Calculated properties

According to r2SCAN+U, CrHPO3·2H2O [P212121] has an elastic constant C<sub>11</sub> of 66.3 GPa, an elastic constant C<sub>12</sub> of 46.3 GPa, an elastic constant C<sub>13</sub> of 40.8 GPa, an elastic constant C<sub>22</sub> of 78.4 GPa, an elastic constant C<sub>23</sub> of 35.3 GPa and an elastic constant C<sub>33</sub> of 53.2 GPa.

At the DFT-r2SCAN level, Pd3Au2Zn4 [C2/m] shows an elastic constant C<sub>11</sub> of 202 GPa, an elastic constant C<sub>12</sub> of 144 GPa, an elastic constant C<sub>13</sub> of 104 GPa, an elastic constant C<sub>22</sub> of 205 GPa, an elastic constant C<sub>23</sub> of 120 GPa and an elastic constant C<sub>33</sub> of 219 GPa.